DFT results

Formula & Symmetry & System & Theory & Remark & MLIP energy of adjacent coadsorbed H2O fragments (MLIP-relaxed structures) [eV] \\
\hline
(1 0 0) Ti7MoN8 surface & Fm-3m & - & PET-MAD, on structures that it relaxed and DFT didn't & on the TiN side of (100), O next to Ti, H to N & -0.30 \\
TiNb3C4 & Cmmm & (201) surface & PET-MAD, on structures that it relaxed and DFT didn't & on (201), O next to Ti, H to C & -0.36 \\
(0 1 0) Ti3V3Ge5 surface & C2/m & - & PET-MAD, on structures that it relaxed and DFT didn't & on (010), O next to V, H to Ge and Ti & -1.23 \\
(1 0 1) TiIn surface & P4/mmm & - & PET-MAD, on structures that it relaxed and DFT didn't & on (101), O next to Ti, H to In & -1.11 \\